Simulation summary

Calculations on the (100) surface of SrCo2Ga5 (space group Immm) (5.9 Å film) with DFT-PBEsol yield a DOS within ~0.2 eV of E$_{F}$ of 0.535 states/eV per atom.
Calculations on Sr$_{2}$Pd$_{2}$In$_{3}$ (space group C2/m, No. 12) with rMS-RPBEl yield a DOS within ~0.2 eV of E$_{F}$ of 0.466 states/eV per atom.
With DFT-r2SCAN, we obtain for a (110) film of IrCoCuAl (ca. 8 Å thick) a DOS within ~0.2 eV of E$_{F}$ of 0.586 states/eV per atom, a spin polarization near the Fermi level of -25.52 % and a max. atomic spin moment m$_{s}$ of 1.987 μB.
Calculations on the Hf$_{4}$GaSnN$_{2}$ (11-20) surface (space group P-6m2, No. 187) (slab thickness = 8.0 Å) with r²SCAN+SOC yield a DOS within ~0.2 eV of E$_{F}$ of 0.393 states/eV per atom.
With DFT-PBEsol, we obtain for the Ti$_{3}$V$_{2}$N$_{4}$ (110) surface (space group C2/m, No. 12) (slab thickness = 11.1 Å) a DOS within ~0.2 eV of E$_{F}$ of 0.521 states/eV per atom.
With DFT-r2SCAN, we obtain for a (100) film of Au2Ag3 (about 10 Å thick) (remark: doubtful) a DOS within ~0.2 eV of E$_{F}$ of 0.242 states/eV per atom.
With DFT-PBEsol, we obtain for CrAl$_{8}$ (space group I4/mmm, No. 139) a DOS within ~0.2 eV of E$_{F}$ of 0.532 states/eV per atom, a spin polarization near the Fermi level of -1.55 % and a max. atomic spin moment m$_{s}$ of 2.225 μB.
With DFT-PBEsol, we obtain for a (10-10) film of Y$_{3}$Ni$_{2}$CuAl$_{3}$ (roughly 12 angstroms thick, using the ordered phase's crystallographic axes, outermost yttrium atoms replaced by erbium) a DOS within ~0.2 eV of E$_{F}$ of 1.440 states/eV per atom, a spin polarization near the Fermi level of -48.54 % and a max. atomic spin moment m$_{s}$ of 2.444 μB.
With DFT-HSE06, we obtain for the Ti$_{4}$Fe (100) surface (space group I4/m, No. 87) (slab thickness = 3.5 Å) a DOS within ~0.2 eV of E$_{F}$ of 0.831 states/eV per atom.
With DFT-r2SCAN, we obtain for a (10-10) film of K$_{2}$AlF$_{6}$ (roughly 10 angstroms thick, using the ordered phase's crystallographic axes, outermost potassium atoms replaced by sodium) a DOS within ~0.2 eV of E$_{F}$ of 1.324 states/eV per atom.
Calculations on the La$_{3}$Pt$_{2}$NiSn$_{3}$ (10-10) surface (space group P-62m, No. 189) (slab thickness = 6.6 Å) with HSEsol yield a DOS within ~0.2 eV of E$_{F}$ of 0.630 states/eV per atom.
Calculations on the MgRh$_{2}$Bi$_{4}$ (10-11) surface (space group R-3m, No. 166) (slab thickness = 7.7 Å) with DFT-r2SCAN yield a DOS within ~0.2 eV of E$_{F}$ of 0.648 states/eV per atom.
With DFT-PBEsol, we obtain for the Co$_{2}$NiCu (11-20) surface (space group P3m1, No. 156) (slab thickness = 7.4 Å) a DOS within ~0.2 eV of E$_{F}$ of 0.966 states/eV per atom and a max. atomic spin moment m$_{s}$ of 1.915 μB.
With MS-PBEl, we obtain for the Cu$_{3}$Al$_{5}$ (100) surface (space group C2/m, No. 12) (slab thickness = 4.6 Å) (remark: doubtful) a DOS within ~0.2 eV of E$_{F}$ of 0.340 states/eV per atom.
Calculations on the MoRu$_{3}$Al$_{2}$ (110) surface (space group P4/mmm, No. 123) (slab thickness = 8.4 Å) with DFT-r2SCAN yield a DOS within ~0.2 eV of E$_{F}$ of 0.578 states/eV per atom.
With DFT-PBEsol, we obtain for the (001) surface of potassium hexabromoiridate(IV) (space group C2/m, No. 12) (slab thickness = 17.8 Å) a DOS within ~0.2 eV of E$_{F}$ of 0.767 states/eV per atom, a spin polarization near the Fermi level of -43.80 % and a max. atomic spin moment m$_{s}$ of 0.490 μB.
With TASK, we obtain for the (110) surface of SrMg3Cu (space group P21/m) (8.1 Å film) a DOS within ~0.2 eV of E$_{F}$ of 0.512 states/eV per atom.
With DFT-HSE06, we obtain for the Ta$_{2}$Ti$_{3}$C$_{5}$ (010) surface (space group Immm, No. 71) (slab thickness = 8.7 Å) a DOS within ~0.2 eV of E$_{F}$ of 0.196 states/eV per atom.
Calculations on MoMn$_{2}$Ga (space group P4/mmm, No. 123) with DFT-PBEsol yield a DOS within ~0.2 eV of E$_{F}$ of 0.937 states/eV per atom, a Fermi-surface average of v$_{F}$ of 2.002 10⁵ m/s, a spin polarization near the Fermi level of -54.47 % and a max. atomic spin moment m$_{s}$ of 0.404 μB.
Calculations on Sc3AsS2 (space group P-3m1) with DFT-r2SCAN yield a DOS within ~0.2 eV of E$_{F}$ of 0.446 states/eV per atom.
Calculations on the CuInSn (101) surface (space group P4$_{2}$/mmc, No. 131) (slab thickness = 10.9 Å) with r²SCAN+SOC yield a DOS within ~0.2 eV of E$_{F}$ of 0.374 states/eV per atom.
With HSE06+D3(BJ), we obtain for a sheet of TaPt2S2Se4 (space group Cm) (1 layer) (remark: doubtful) a DOS within ~0.2 eV of E$_{F}$ of 0.305 states/eV per atom.
With r²SCAN+rVV10+SOC, we obtain for FrAgF$_{5}$ (space group C2/m, No. 12) a DOS within ~0.2 eV of E$_{F}$ of 0.076 states/eV per atom.
Calculations on Rb$_{2}$NbBr$_{2}$I$_{4}$ (space group C2/m, No. 12) with DFT-PBEsol (remark: doubtful: a missing or small moment may come from starting with too little spin, or none) yield a DOS within ~0.2 eV of E$_{F}$ of 0.987 states/eV per atom.